Calculated properties

Q: What does HSEsol give for a (100)-oriented surface of Y₃AsS₂ (Immm, orthorhombic) (3.9 Å film) (remark: doubtful: it includes the strain energy of another functional's geometry)?
A: The surface energy σ is 1.25 J/m².

Q: What does PET-OMat-S (machine-learned potential) give for Zn(Al) (site 2 of 2) in Ga₂AlAs₃ (R3, rhombohedral) (1 in 4)?
A: The substitution energy E_sub is 0.78 eV.